With rev-vdW-DF2, we obtain for Ir(EtCp)(chd) adsorbed on Ir(111) precovered with 3.7 NH per nm² (1.61 nm² cell, chd: 1,3-cyclohexadiene) (remark: the layer has a lower arrangement that the search missed; the search may have missed a lower arrangement of the layer) a net Bader charge on the adsorbate of 0.00 e, a work function change on adsorption of -0.13 eV and a highest harmonic wavenumber of the adsorbate of 3152 cm-1.
Calculations on SiHMe3 adsorbed on GaN(0001), with OH on three in four of the top Ga atoms and H2O on the rest (adsorbed without dissociation, 0.95/nm²) with r2SCAN+rVV10 (remark: the slab has an unscreened polarization field; the surface is metastable, as it has a lower form) yield a net Bader charge on the adsorbate of 0.00 e and a vacuum level shift on adsorption of 0.19 eV.